Task: estimate the LDA result for AlNi<sub>6</sub>Zr (P4/mmm, no. 123) (under biaxial strain of +1.5% in the (110) plane).
Answer: electronic DOS in a window of about ±0.2 eV centered on the Fermi energy 0.778 states/eV per atom

Q: What does PBEsol+SOC give for FeRuBaS<sub>6</sub> (P-6m2, no. 187)?
A: The electronic DOS in a window of about ±0.2 eV centered on the Fermi energy is 0.343 states/eV per atom.

Task: estimate the LDA result for Al<sub>5</sub>NbTi<sub>2</sub> (I4/mmm, no. 139).
Answer: electronic DOS in a window of about ±0.2 eV centered on the Fermi energy 0.603 states/eV per atom

Task: estimate the HISS result for NaIr2 (Fd-3m).
Answer: electronic DOS in a window of about ±0.2 eV centered on the Fermi energy 0.438 states/eV per atom, Voigt–Reuss–Hill shear modulus 60.35 GPa, isotropic Young's modulus in the Voigt–Reuss–Hill (VRH) scheme 162.3 GPa, elastic modulus C<sub>11</sub> 245.0 GPa, elastic modulus C<sub>12</sub> 139.5 GPa and elastic modulus C<sub>44</sub> 66.01 GPa

Q: What does r²SCAN+SOC give for TaZrCo<sub>4</sub>Si<sub>4</sub> (Cmmm, no. 65)?
A: The electronic DOS in a window of about ±0.2 eV centered on the Fermi energy is 0.407 states/eV per atom.

Task: estimate the revTPSS result for MnHf<sub>3</sub>O (Pm-3m, no. 221).
Answer: electronic DOS in a window of about ±0.2 eV centered on the Fermi energy 0.618 states/eV per atom, near-E<sub>F</sub> spin polarization -13.91 % and maximum local spin moment 3.161 Bohr magnetons

Task: estimate the r2SCAN result for ZrHfSe<sub>3</sub>Te (P3m1, no. 156).
Answer: electronic DOS in a window of about ±0.2 eV centered on the Fermi energy 0.134 states/eV per atom

Task: estimate the HSE06 result for GeNi<sub>3</sub>Si<sub>2</sub> (P4mm, no. 99).
Answer: electronic DOS in a window of about ±0.2 eV centered on the Fermi energy 0.398 states/eV per atom

Task: estimate the HSE06 result for D019 Ir<sub>3</sub>Mo ((0001)-plane biaxial strain: +1.5%, cell clamped out of plane).
Answer: electronic DOS in a window of about ±0.2 eV centered on the Fermi energy 0.433 states/eV per atom, elastic strain energy 17.64 meV/atom and mean in-plane stress σ<sub>∥</sub> (positive = tensile) 12.68 GPa

Q: What does AM05 give for Ti<sub>3</sub>B<sub>4</sub> (Immm, no. 71)?
A: The electronic DOS in a window of about ±0.2 eV centered on the Fermi energy is 0.351 states/eV per atom.

Q: What does LDA+SOC give for β-MoGe<sub>2</sub> (sheared by +1.5% between the [001] and [100] axes)?
A: The electronic DOS in a window of about ±0.2 eV centered on the Fermi energy is 0.250 states/eV per atom and the average Fermi velocity is 3.848 10⁵ m/s.

Task: estimate the vdW-DF-cx result for ScBaO<sub>3</sub> (Pm-3m, no. 221).
Answer: electronic DOS in a window of about ±0.2 eV centered on the Fermi energy 1.067 states/eV per atom